Calculated properties

## V3MoO6 (vanadium molybdenum oxide) (R3, no. 146)
r2SCAN+U results
formation energy per atom: -2.35 eV per atom

## VMnCoGa intermetallic (P-43m, no. 215)
r2SCAN+DMFT at 600 K with a fixed double counting, paramagnetic, with an assumed rate for phonons results
remark: with mostly assumed scattering
electrical resistivity at 600 K from dynamical mean-field theory: 209 μΩ cm

## Ge7Si9 (P1)
an independent-particle absorption spectrum (r2SCAN, shifted to HSE06's gap) results
calculated energy of the absorption threshold above the fundamental gap: 1.17 eV

## HfIrSi (hafnium iridium silicide) (Pnma, no. 62)
Ziman's formula (on r2SCAN's electron-phonon coupling, with PBEsol's spin-orbit correction) results
phonon-limited (1/ρ)(dρ/dT) at room temperature: 0.361 % per K

## (010) gallium metaphosphate surface (Cc, no. 9)
DFT (r2SCAN) results
remark: perhaps lowered by a distortion
specific surface energy: 1.50 J/m2

## Cr2Ru intermetallic (I4/mmm, no. 139)
DFT (r2SCAN) results
net spin moment: 0.00 μB/atom

## SrHgSn intermetallic (P63mc, no. 186)
DFT (r2SCAN) results
net spin moment: 0.00 μB/atom

## ZnAlON (Pmc21, no. 26)
DFT (r2SCAN) results
κ_L along a at room temperature (BTE, r2SCAN): 29.00 W/m·K
b-axis lattice thermal conductivity at room temperature from the Boltzmann transport equation with r2SCAN: 22.18 W/m·K
c-axis lattice thermal conductivity at room temperature from the Boltzmann transport equation with r2SCAN: 26.31 W/m·K
phonon mean free path at 50% cumulative lattice thermal conductivity at room temperature (BTE, r2SCAN): 177.1 nm
average lattice thermal conductivity κ_L at room temperature without isotope scattering (Boltzmann transport equation, r2SCAN): 26.82 W/m·K
four-phonon scattering fraction for heat-carrying modes at room temperature from the Boltzmann transport equation with r2SCAN: 8.4 %